Simulation summary

- CuAu-I-type MnPt(101) slab: DFT (r2SCAN) r2SCAN-calculated oxygen adsorption energy ΔE_O 0.25 eV, r2SCAN-calculated nitrogen adsorption energy ΔE_N 0.41 eV, nitrogen adsorption energy minus oxygen adsorption energy with the r2SCAN meta-GGA functional 0.157 eV
- Zr6Pd7Al16 [#225]: DFT (PBEsol) E_form -0.77 eV per atom
- Mg7MnMo16O32 [#121]: r²SCAN+U calculated band-gap energy 3.12 eV
- Ag2BeSiO4(201) slab [#29]: DFT (r2SCAN) (remark: may be polar) surface energy γ 0.80 J m⁻²
- AlSbO4 [#65]: hybrid DFT (HSE06) (remark: or more) smallest HSE06 direct gap between the first and second conduction bands near the band edge 3 eV
- Y3InO6(21-34) slab [#148]: band alignment in G0W0 (on r²SCAN's bands) ionization energy (G0W0) 6.82 eV, G0W0 electron affinity 1.06 eV, G0W0 driving force for photocatalytic hydrogen evolution at pH 7 2.97 eV, OER overpotential χ(O₂) supplied by the G₀W₀ valence band edge at pH 7 1.56 eV, G₀W₀ minimum band-edge margin for overall water splitting at neutral pH on the lowest-energy surface 1.56 eV
- YZrRu2 [#123], Fe in dilute solid solution: DFT (r2SCAN) Fe solution enthalpy 1.02 eV, ΔH_sol(Fe) at saturation 1.02 eV, ΔV_rel(Fe) 1.5 Å³
- Co7Ni3 [#38]: DFT (r2SCAN) net magnetic moment μ 1.47 μB per atom